crystal & space group & theory & magnetic moment [μB/atom] \\
\hline
RuCoMnNi & Pmmm & r2SCAN & 1.65 \\